Calculated properties

LAK on r²SCAN geometries predicts that a hydroxyl's O at interstitial H (charge +1) in a-InGaZnO4 (remark: such values missed their lab check; a learned potential made the glass; some sites aren't minima in HSE06; some sites include a lasting rearrangement of the glass) has a 12-site mean of the magnitude of C_Q = eQV_zz/h for O-17 bound to 1 In and 2 Zn of 5.52 MHz.